{"compound": "(41-53) twin boundary of MoP with the WC structure", "method": "r²SCAN + Landauer transport", "remark": "this method missed its lab check on pure metals' clean boundaries", "specific resistance [fΩ m²]": 2.37, "mean electron reflection probability [%]": 60.8, "Landauer conductance per area [×10¹⁵ S/m²]": 0.2560}
{"compound": "the asymmetric 12.7° tilt grain boundary about [110], (-6 6 7)/(-7 7 5) in bcc Mo", "method": "LAK + Landauer transport", "remark": "the same calculation in r2SCAN missed its lab check", "specific resistance [fΩ m²]": 0.538, "mean electron reflection probability (incident from the (-6 6 7) grain) [%]": 38.1, "mean electron reflection probability (incident from the (-7 7 5) grain) [%]": 38.7, "Landauer conductance per area [×10¹⁵ S/m²]": 0.7138}